First-principles data

GGA-PBE run on rock salt CHf, ε_biax = -1% in the (001) plane finished: density of states within about 0.2 eV of the Fermi energy = 0.141 states/eV per atom, energy relative to the unstrained structure = 4.984 meV per atom, average in-plane stress (σxx + σyy)/2 (tensile > 0) = -6.061 GPa